{"compound": "dilute alloy of Hg in Au", "method": "DFT-r2SCAN", "dγ_SF/dc [mJ/m² per at.%]": -2.899, "solute-free stacking fault energy [mJ/m²]": 32.428, "misfit volume ΔV [Å^3]": 3.359}
{"compound": "hexagonal ScTe(10-10) on rhombohedral AlF3(0001)", "method": "r2SCAN+rVV10", "remark": "this method failed a lab check: work of separation", "ideal work of separation (W_sep) [J m⁻²]": 0.60}